With DFT (r2SCAN), we obtain for the (103) surface of CuAg$_{5}$ (space group P4/mmm) (CuAg$_{5}$-terminated, with CuAg$_{5}$ beneath) a perpendicular relaxation of the outermost silver atoms away from the slab's central plane of 0.00 Å and a perpendicular relaxation of the outermost copper atoms away from the slab's central plane of -0.19 Å.

With DFT (r2SCAN), we obtain for the (001) surface of CoPd$_{3}$ (space group P4/mmm) (Pd-terminated, with Co beneath and, on the other side, Pd-terminated, with Pd and Co beneath) an average surface energy of the two slab faces of 1.58 J m⁻² and a directionally averaged mean tensile surface stress f of 1.7 N/m.